Calculated properties

At the r2SCAN meta-GGA level, NbV4N2 in C2/m shows a maximum ρλ over the transport axes of 14.6 ×10⁻¹⁶ Ω m².